formula; system; method; shortest bond length from Ce to the ligand's carbonyl O [Å]; longest bond length from Ce to the ligand's carbonyl O [Å]; shortest bond length from Ce to water [Å]; longest bond length from Ce to water [Å]
[Ce(C5H7O2)2(H2O)4]⁺ in aqueous solution; "square antiprismatic, doublet, ligand bound by 4 carbonyl O; ligand, in any protonation state: acetylacetonate"; B3LYP-D4/C-PCM with no outer waters; 2.412; 2.445; 2.641; 2.657